Calculated properties

Q: What does PBE0@PBE give for the (001) surface of gamma-lithium aluminum oxide (14.1 Å thick)?
A: The ionization potential is 8.06 eV.